{"compound": "ordered Cs0.5Rb0.5LiSe", "space_group": "#99", "method": "r²SCAN", "conduction-band effective mass [m0]": 0.30}
{"compound": "Fe2Ge2Y", "space_group": "#139", "method": "PET-OMat-S (machine-learned potential)", "average volume per atom [Å³ per atom]": 16.2}